Calculated properties

strained cells' levels (r2SCAN, without spin-orbit coupling) run on tetragonal WTaKN4 (space group I-4, tetragonal), temperature: 300, bands: hse06, carriers: holes, doping: 19 finished: DP constant for holes = 2.6 eV
strained cells' levels (r2SCAN, without spin-orbit coupling) run on Mg2TeI2 (space group R-3m) finished: DP constant for holes = 2.5 eV
strained cells' levels (r2SCAN, without spin-orbit coupling) run on Li2CoRhS4 (space group P2/m), temperature: 300, bands: hse06, carriers: holes, doping: 19 finished: DP constant for holes = 0.9 eV
strained cells' levels (r2SCAN, without spin-orbit coupling) run on hexagonal YHSe (space group P-6m2, hexagonal) finished: DP constant for holes = 1.4 eV